Calculations on InGaZnO4 (R3m) with Nb on 6.25% of the Ga sites (7.7×10²⁰ cm⁻³) (crystal with Ga and Zn in separate layers, periodic array of neutral dopants, at the undoped r2SCAN lattice, site symmetry m, no spin-orbit coupling) with r2SCAN (remark: not checked against measurements; another form is close in energy, and other methods may prefer it) yield a mean energy of the minority-spin Nb d level in the conduction band (above the valence band edge) of 4.32 eV, a bottom of the minority-spin Nb d level in the conduction band (above the valence band edge) of 3.95 eV, a top of the minority-spin Nb d level in the conduction band (above the valence band edge) of 4.66 eV, an occupation of the minority-spin Nb d state in the CB of 0.0 % and a share on Nb of the minority-spin Nb d level in the conduction band of 56 %. Calculations on monoclinic β-Ga₂O₃ (C2/m) with 4.17% of the Ga atoms replaced by Nb (1.6×10²¹ cm⁻³) (neutral dopant in a periodic supercell, site coordinated by 6 O, undoped r2SCAN lattice parameters, Cs site symmetry, without SOC) with LAK on r2SCAN geometries (remark: not checked against measurements; dopant states pin the Fermi level, so the carrier count is an estimate) yield a mean energy of the minority-spin Nb d level in the conduction band (above the valence band edge) of 5.98 eV, a bottom of the minority-spin Nb d level in the conduction band (above the valence band edge) of 5.53 eV, a top of the minority-spin Nb d level in the conduction band (above the valence band edge) of 6.43 eV, an occupation of the minority-spin Nb d state in the CB of 0.0 % and a share on Nb of the minority-spin Nb d level in the conduction band of 62 %. Calculations on Nb-substituted R3m InGaZnO₄ (Zn-site fraction 6.25%, dopant density 7.7×10²⁰ cm⁻³) (periodically doped crystal, Ga and Zn segregated by layer, neutral dopants, cell held at the pristine r2SCAN size and shape, no spin-orbit interaction) with LAK on r2SCAN geometries (remark: not checked against measurements; dopant states pin the Fermi level, so the carrier count is an estimate) yield a mean energy of the minority-spin Nb d level in the conduction band (above the valence band edge) of 5.55 eV, a bottom of the minority-spin Nb d level in the conduction band (above the valence band edge) of 5.29 eV, a top of the minority-spin Nb d level in the conduction band (above the valence band edge) of 5.91 eV, an occupation of the minority-spin Nb d state in the CB of 0.0 % and a share on Nb of the minority-spin Nb d level in the conduction band of 49 %.